At the LDA level, ordered Cs0.5K0.5AgF3 (space group I422) (remark: doubtful: it includes the strain energy of another functional's geometry) shows a mixing enthalpy with respect to I4/mcm CsAgF3 and I4/mcm KAgF3 of 3.325 meV atom⁻¹.